DFT results

| crystal | space group | method | theoretical bandgap energy [eV] |
|---|---|---|---|
| CuGeZr | P4/nmm, tetragonal | GGA-PBEsol | 0.00 |